Calculated properties

Ba3Ca2Au3 (Cmcm, No. 63) was studied in r²SCAN, where its net magnetization equals 0.00 Bohr magnetons per atom.
Within r²SCAN, NaIrGe (P4/nmm, No. 129) is found to have a net magnetization of 0.00 Bohr magnetons per atom.
Within revTPSS, MgZr3N (Pm-3m, No. 221) is found to have a net magnetization of 0.00 Bohr magnetons per atom.
Bi3ScO6 (R-3) was studied in r²SCANh, where its net magnetization equals 0.00 Bohr magnetons per atom.
GaGe6Te8 (R-3, No. 148) was studied in r²SCAN+rVV10, where its net magnetization equals 0.00 Bohr magnetons per atom.
Within r²SCAN+U, ZnCoAl4O8 (F-43m, No. 216) is found to have a net magnetization of 0.00 Bohr magnetons per atom.
Within HSE, LiVMoO6 (Cm, No. 8) is found to have a net magnetization of 0.00 Bohr magnetons per atom.
Sc4CS2 (Cmmm, No. 65) was studied in r²SCAN, where its net magnetization equals 0.00 Bohr magnetons per atom.
Within r²SCAN+rVV10, hcp Mg (P63/mmc, No. 194) is found to have a net magnetization of 0.00 Bohr magnetons per atom.
Within r²SCAN, VMo12Si23 (P1, No. 1) (remark: the magnetic order is undecided) is found to have a net magnetization of 0.03 Bohr magnetons per atom.
CoSO4·H2O (C2/c, No. 15) was studied in r²SCAN+U, where its net magnetization equals 0.00 Bohr magnetons per atom.
Within r²SCAN, Sr2PtN2 (I4/mmm) is found to have a net magnetization of 0.00 Bohr magnetons per atom.
CuHg2GaSe4 (I-42m) was studied in r²SCAN, where its net magnetization equals 0.00 Bohr magnetons per atom.
Nb2B3 (Cmcm, No. 63) was studied in r²SCAN+rVV10, where its net magnetization equals 0.00 Bohr magnetons per atom.
Hf2CuN (P63/mmc) was studied in r²SCAN, where its net magnetization equals 0.00 Bohr magnetons per atom.
V5Sb4 (I4/m) was studied in GGA-PBEsol, where its net magnetization equals 0.00 Bohr magnetons per atom.